First-principles data

Formula	System	Method	Remark	Result
amorphous SiO2 bearing 4.1 OH groups per square nanometer	Si atom (in C5H15N2Si; bonded to 2 N and C, and to O of the surface) of the adsorbed product of the step O-H* + SiMe2(NMe2)2 → O-SiMe(NMe2)2* + CH4, coverage 0.69 per nm²	r2SCAN ΔSCF on r2SCAN+rVV10 geometries	not checked against measurements; one small patch, and a learned potential made the glass; the surface is metastable, as it has a lower form; the product may have lower forms	change in Si 2p3/2 binding energy from that of Si bonded to 2 N and 2 C in bis(dimethylamino)dimethylsilane (BDMADMS) vapour 1.11 eV; initial-state part of the Si 2p3/2 shift (relative to Si bonded to 2 N and 2 C in gaseous SiMe2(NMe2)2) 1.59 eV; final-state (screening) part of the Si 2p3/2 shift (relative to Si bonded to 2 N and 2 C in gaseous SiMe2(NMe2)2) -0.48 eV
(0001) face of ruthenium with 25% of its hcp hollows filled by oxygen in a 2×2 superstructure	Si atom (bonded to H and 3 N) of intact adsorbed SiH(NMe2)3, coverage 0.99 per nm²	r2SCAN ΔSCF on r2SCAN+rVV10 geometries	not checked against measurements; at best metastable, as a reacted form is lower	core-level Si 2p3/2 binding-energy shift (relative to Si bonded to H and 3 N in gaseous SiH(NMe2)3, after adding the adsorbate-free surface's work function) 0.45 eV; initial-state part of the Si 2p3/2 shift (relative to Si bonded to H and 3 N in gaseous SiH(NMe2)3, after adding the adsorbate-free surface's work function) 2.83 eV; final-state (screening) part of the Si 2p3/2 shift (relative to Si bonded to H and 3 N in gaseous SiH(NMe2)3, after adding the adsorbate-free surface's work function) -2.38 eV
clean RuAl(110) slab	Si atom (in Cl2Si; bonded to 2 Cl, and to 2 Ru of the surface) of reacted SiHCl3 (split into Cl2Si (on Ru), H (on Ru) and Cl (on Al and Ru)), coverage 1.00 per nm²	PBEsol ΔSCF on r2SCAN+rVV10 geometries	not checked against measurements; other products may be lower	Si 2p3/2 XPS chemical shift with respect to Si bound to H and 3 Cl in gas-phase SiHCl3, aligned to the vacuum level by adding the adsorbate-free surface's work function -4.25 eV
hydroxylated α-Al2O3 (0001) facet with bridge-bonded OH at a surface concentration of 15.3/nm²	Si atom (bonded to 2 H and 2 I, and to O of the surface) of intact adsorbed SiH2I2, coverage 0.73 per nm²	HSE06 ΔSCF on r2SCAN+rVV10 geometries	not checked against measurements	Si 2p3/2 BE shift relative to gas-phase SiH2I2 (Si bonded to 2 H and 2 I) -2.08 eV